Calculated properties

Within GGA-PBEsol, Ni3Si4 (C2/m, no. 12) is found to have an electronic DOS in a window of about ±0.4 eV centered on the Fermi energy of 0.321 states/eV per atom.

Within HSE12s, C2N3Nb4V (P3m1, no. 156) is found to have an electronic DOS in a window of about ±0.4 eV centered on the Fermi energy of 0.389 states/eV per atom.

Within BEEF-vdW, a neutral Al antisite on the Ag site (Al_Ag) (next to 12 Ag) in Ag7Al (C2/m, no. 12) (32-atom cell) is found to have an electronic DOS in a window of about ±0.4 eV centered on the Fermi energy of 0.288 states/eV per atom.

Within r2SCAN meta-GGA, Cd at the In position (Cd_In) in Ag2InMg8 (Imm2, no. 44) (1 in 4) is found to have an electronic DOS in a window of about ±0.4 eV centered on the Fermi energy of 0.295 states/eV per atom.

A neutral Cu self-interstitial (Cu_i) in CoCr4CuS8 (F-43m, no. 216) (28-atom cell) was studied in GGA-PBEsol (remark: doubtful), where its electronic DOS in a window of about ±0.4 eV centered on the Fermi energy equals 0.388 states/eV per atom, its spin polarisation in the vicinity of the Fermi level equals 62.14 %, its net spin magnetization integrated over the cell equals 17.05 μB and its maximum atom-resolved spin moment equals 2.507 μB.

Te at the B position (Te_B) in B2Ta3 (P4/mbm, no. 127) (1 in 12) was studied in optB88-vdW, where its electronic DOS in a window of about ±0.4 eV centered on the Fermi energy equals 0.272 states/eV per atom.

ScTiO (P4/nmm) was studied in optB86b-vdW, where its electronic DOS in a window of about ±0.4 eV centered on the Fermi energy equals 0.850 states/eV per atom.

Within mBEEF, a neutral Al self-interstitial (Al_i) in AgAl2Sc2 (P4/mbm, no. 127) (30-atom cell) is found to have an electronic DOS in a window of about ±0.4 eV centered on the Fermi energy of 0.557 states/eV per atom.

The neutral Ba vacancy (V_Ba) in Ba2In2Zn3 (C2/m, no. 12) (28-atom cell) was studied in GGA-PBEsol, where its electronic DOS in a window of about ±0.4 eV centered on the Fermi energy equals 0.698 states/eV per atom.

Within r2SCAN+rVV10, NbO4Sr2 (I4/mmm, no. 139) is found to have an electronic DOS in a window of about ±0.4 eV centered on the Fermi energy of 0.355 states/eV per atom.

Pd at the Rh position (Pd_Rh) (next to 4 Ni and 8 Rh) in Ni2Rh3 (I4/mmm, no. 139) (1 in 15) was studied in HSE06 hybrid DFT, where its electronic DOS in a window of about ±0.4 eV centered on the Fermi energy equals 0.927 states/eV per atom.

The neutral Pd vacancy (V_Pd) (site 3 of 5) in AgMnPd14 (P4/mmm, no. 123) (32-atom cell) was studied in r2SCAN meta-GGA, where its electronic DOS in a window of about ±0.4 eV centered on the Fermi energy equals 1.145 states/eV per atom, its spin polarisation in the vicinity of the Fermi level equals -22.15 %, its net spin magnetization integrated over the cell equals 17.15 μB and its maximum atom-resolved spin moment equals 4.320 μB.

Ga5MoSc2 (I4mm, no. 107) was studied in DFT-LDA, where its electronic DOS in a window of about ±0.4 eV centered on the Fermi energy equals 0.440 states/eV per atom.

Within r2SCAN meta-GGA, the neutral Pt vacancy (V_Pt) in CoPtZn2 (P4/mmm, no. 123) (32-atom cell) is found to have an electronic DOS in a window of about ±0.4 eV centered on the Fermi energy of 0.300 states/eV per atom, a spin polarisation in the vicinity of the Fermi level of -13.35 %, a net spin magnetization integrated over the cell of 12.1 μB and a maximum atom-resolved spin moment of 1.712 μB.

Within GGA-PBEsol, Cd at the Mg position (Cd_Mg) (next to 12 Mg) in AuMg7 (Fm-3m, no. 225) (1 in 56) (remark: doubtful) is found to have an electronic DOS in a window of about ±0.4 eV centered on the Fermi energy of 0.483 states/eV per atom.

The neutral Zr vacancy (V_Zr) in HfIn2Pd4Zr (P-6m2, no. 187) (32-atom cell) was studied in HSE06 hybrid DFT, where its electronic DOS in a window of about ±0.4 eV centered on the Fermi energy equals 0.500 states/eV per atom.

Al2TaZn (P4/mmm, no. 123) was studied in r2SCAN+SOC, where its electronic DOS in a window of about ±0.4 eV centered on the Fermi energy equals 0.376 states/eV per atom.

Within HSE06 hybrid DFT, Mo5WIr4Ni2 (Cm) is found to have an electronic DOS in a window of about ±0.4 eV centered on the Fermi energy of 0.632 states/eV per atom.

Within HSE06 hybrid DFT, C21Hf7Mo2Nb12W7 (P1, no. 1) (close pair) is found to have an electronic DOS in a window of about ±0.4 eV centered on the Fermi energy of 0.196 states/eV per atom.

Within r2SCAN meta-GGA, a neutral Hf antisite on the Sn site (Hf_Sn) in HfSnZr (Pnma, no. 62) (24-atom cell) is found to have an electronic DOS in a window of about ±0.4 eV centered on the Fermi energy of 0.766 states/eV per atom.

Within HSE06 hybrid DFT, Nb at the Zr position (Nb_Zr) in C2Hf2Zr (R-3m, no. 166) (1 in 7) is found to have an electronic DOS in a window of about ±0.4 eV centered on the Fermi energy of 0.382 states/eV per atom.

Within HSE06 hybrid DFT, Sn at the Ta position (Sn_Ta) in Mo3TaW2 (P4/mmm, no. 123) (1 in 4) is found to have an electronic DOS in a window of about ±0.4 eV centered on the Fermi energy of 0.425 states/eV per atom.

Within rVV10, HfS2SeSnTe3Zr (Cm, no. 8) is found to have an electronic DOS in a window of about ±0.4 eV centered on the Fermi energy of 0.374 states/eV per atom, a Voigt–Reuss–Hill shear modulus of 10.21 GPa, a Young's modulus (Voigt–Reuss–Hill average) of 26.94 GPa, a Γ-point frequency of the computational cell's topmost phonon branch of 307.8 cm^-1, a mixing enthalpy with respect to P1 HfZr2S2Te3Se and P1 HfSn2S2Te3Se of -19.58 meV atom⁻¹ and a ν_H of 0.319.

Within r2SCAN+rVV10, As substituting for Al (site 3 of 3) in WAl5 (P6322) (10% As) is found to have an electronic DOS in a window of about ±0.4 eV centered on the Fermi energy of 0.284 states/eV per atom.